compound & system & functional & spin-up minus spin-down electron count in the atom's Voronoi cell [electrons] \\
\hline
m-HfO₂ & niobium–lanthanum complex (Nb_Hf–La_Hf), charge +1, spin 1/2, about C1 symmetry, nucleus: La with 7 O at 2.30 to 2.42 Å, part of the defect, 4.38 Å from the atom with the most spin & DD-PBE0 on HSE06 geometries & 0.023 \\